DFT results

When F⁻ attack on a Ge(OH)F2-OGe(OH)3 cluster representing GeO2 with Ge–O bond rupture in aqueous medium (3 further explicit waters, etchant at 1 mol/L, associative path) is calculated with ωB97M-V/C-PCM//B3LYP-D4 (remark: this method missed its lab check; in ωB97M-V/SMD it lies below a neighboring minimum, so is no barrier from that side), the ΔG_TS1 relative to the sum of the isolated reactants (Ge–F bond making, T = 25 °C) is -11.5 kJ/mol.

When a free-standing 0.7 nm thick (110) film of Ta (Im-3m) (3 atomic layers, with 6.5 N atoms/nm² adsorbed in an ordered layer on the top face, 300 K, current along [1-1-1], by projection on atomic spheres) is calculated with DFT (r2SCAN), the proportion of the total ballistic conductance G_bal in the nitrogen adlayer is 2.5 %, the G_layer/G_total (ballistic, layer 1 from the top) is 31.3 %, the G_layer/G_total (ballistic, layer 2 from the top) is 23.3 % and the G_layer/G_total (ballistic, layer 3 from the top) is 43.0 %.

When Ti(N(CH3)2)2(NH3)Cl2 adsorbed on N/Ti-terminated TiN(100) is calculated with rev-vdW-DF2, the net QTAIM charge on the adsorbate is -0.77 e, the work function change upon adsorption at one adsorbate per 1.34 nm² is -0.40 eV and the highest harmonic vibrational frequency of the adsorbate is 3461 1/cm.

When one NH3 molecule in FSG dielectric (SiOF) with [F] = 7 at.% (Si36F8O68) (at one cell's lowest site, centred 2.38 Å from the nearest atom of the undisturbed glass, closest contact N to Si 1.99 Å, at rest) is calculated with r2SCAN+rVV10 (remark: the glass is a bond-switching model), the 7th highest harmonic eigenfrequency of the guest with the glass immobilised is 810 1/cm, the 8th highest harmonic eigenfrequency of the guest with the glass immobilised is 770 1/cm, the 9th highest harmonic eigenfrequency of the guest with the glass immobilised is 410 1/cm, the 10th highest harmonic eigenfrequency of the guest with the glass immobilised is 260 1/cm, the 11th highest harmonic eigenfrequency of the guest with the glass immobilised is 230 1/cm and the 12th highest harmonic eigenfrequency of the guest with the glass immobilised is 210 1/cm.

When the gas-phase dissociation VO(OMe)3 → VO(OMe)2 + OCH3 is calculated with PBE0-D3(BJ)//ωB97X-D3(BJ) (remark: not checked against measurements), the bond dissociation energy at 0 K is 3.45 eV.

We ran transition-state theory on optB88-vdW//r2SCAN+rVV10 (no better than guessing on published processes) on the initial uptake of (cyclopentadienyl)trimethoxohafnium after the inhibitor bis(dimethylamino)dimethylsilane (100 Pa; a full layer wherever it stays) on bare W(110) surface versus an amorphous Si3N4 surface with 4.3 NH2 per nm² and 4.3 NH per nm² (precursor at 10 Pa) (remark: r2SCAN+rVV10 missed its lab check on sticking probabilities; first steps on ideal surfaces, not a film's selectivity; one patch of a glass that a learned potential made; the slab has a lower form; this approach missed its lab check on selectivity; uptake on W(110) is rough) and found that its log10 of the ratio of the uptake rate on W(110) to that on Si3N4 at 150 °C is -14.4, its log10 of the ratio of the uptake rate on W(110) to that on Si3N4 at 250 °C is -12.6 and its log10 of the ratio of the uptake rate on W(110) to that on Si3N4 at 350 °C is -11.1.

We ran LAK ΔSCF on r2SCAN geometries on an O atom (neighbours Zn at 1.87 Å (which has 4 O), Zn at 1.94 Å (5 O), Zn at 2.01 Å (5 O), Ga at 2.06 Å (4 O); 3.72 Å from the defect) at interstitial H (charge -1; as H on metal; nearest metals Ga at 1.7 Å, In at 2.3 Å, Ga at 2.5 Å, Ga at 2.6 Å and Zn at 3.1 Å) in amorphous InGaZnO4 (cooled at 270 K/ps) (remark: not checked against measurements; a learned potential made the glass; usually not the lowest form at this charge; without the cell's charged background, about 0.2 eV higher per unit of positive charge) and found that its O 1s BE shift vs. mean O BE of the defect-free film is -0.17 eV.

When Co lattice-matched in-plane to an Pt(100) substrate is calculated with r2SCAN+rVV10, the epitaxial strain relative to bcc (100) at the same volume per atom (positive = tensile) is 0.5 %.